Simulation summary

antipolar orthorhombic (Pbca) HfO2 with In on 6.25% of the cation sites and compensating vacancies on 1.56% of the O sites (clamped to the polar phase's (111) plane at +2% biaxial strain, in its own lowest orientation, one quasi-random Hf30In2O63 cell) was studied in r2SCAN+rVV10, where its average Bader charge of In equals 2.01 e, its average Bader charge of Hf equals 2.73 e and its average Bader charge of O equals -1.36 e.
Hf0.25Zr0.75O2:Si (3.12 cat%) in the monoclinic P21/c phase (stress-free, one quasi-random Zr24Hf7SiO64 cell) was studied in DFT-LDA (remark: not checked against measurements), where its relative energy (polar Pca2_1 phase = 0) equals -35.1 meV per formula unit.
Within HSE06 on r2SCAN+rVV10 geometries, BeO, layered hexagonal, buckling suppressed by constraint, Zn dopant on 50% of cation sites (stress-free, one quasi-random Be24Zn24O48 cell) (remark: not checked against measurements) is found to have an energy above the wurtzite phase of 230.9 meV per formula unit.
Within r2SCAN+rVV10, the removal of one surface atom as PBr3(g) on initially bare InP(110), after adsorbing 5.4 Br per nm² (1.47 nm² cell) (remark: not checked against measurements; a rebuilt layer, which a real surface needn't reach; an upper bound) is found to have a ΔE_rem (minimum over sites found, any ligands supplied by the surface) of 4.51 eV.
Within r2SCAN meta-GGA, an O atom (bonded to 1 In and 2 Ga; 2.87 Å from the defect) at an O vacancy with one H 2.1 Å away (charge -1; as H on metal; the missing O was bonded to 2 In and 1 Ga; the metals nearest to the vacant site are Ga at 1.6 Å, In at 2.0 Å, In at 2.2 Å, In at 3.7 Å and Ga at 3.7 Å) in amorphous InGaO_x (In/Ga = 1/1) (remark: not checked against measurements; a learned potential made the glass; it may ionize in a larger cell; metals trap two of the electrons, and in HSE06 such forms are almost never as stable as charge +1; without the cell's charged background, about 0.2 eV higher per unit of positive charge; with the core hole its sign may differ) is found to have an initial-state chemical shift of the O 1s binding energy from its mean in the defect-free film of 0.36 eV and an initial-state O 1s core-level binding energy shift relative to the same atom in the defect-free structure of 0.01 eV.
Within LDA on r2SCAN+rVV10 geometries, a slab of Pca2_1 ZrO2(111) in contact on both sides with the (111) surface of short-circuited gold electrodes (6 cation planes thick, fcc Au strained to fit the film, abrupt single-domain model, polarization counted from cubic fluorite) (remark: the same calculation in r2SCAN+rVV10 missed its lab check; the electrode is strained by up to 6.8%; an electrode reconstructed; includes any change in the interface's bonding) is found to have a change in electron barrier height on polarisation reversal (pointing away from the electrode minus towards it) of 0.28 eV.
An O atom (bonded to 1 In and 3 Ga; to 3 Ga without the defect; 3.57 Å from the defect) at an O vacancy (charge 0; the missing O was bonded to 1 In, 1 Ga and 1 Zn; nearest metals Zn at 2.1 Å, In at 2.3 Å, Ga at 2.5 Å, Ga at 2.6 Å and Zn at 3.2 Å) in amorphous mixed oxide of indium, gallium and zinc in the atomic proportions 3:2:1 was studied in r2SCAN meta-GGA (remark: such values missed their lab check; a learned potential made the glass), where its ¹⁷O quadrupolar coupling constant C_Q equals 4.17 MHz and its EFG tensor asymmetry equals 0.65.
Within rev-vdW-DF2, Ti at the coincidence interface of Mo(110) with two sheets of graphene (one solute atom per 1.12 nm², matched at 16:22 surface cells, rotated by 6.2°, graphene strained by -0.1% and -2.6%) (remark: not checked against measurements; an idealized interface, with no sites tried inside the graphene) is found to have a segregation energy at the preferred site with respect to the substitutional position in bulk Mo (negative = exothermic) of -0.52 eV.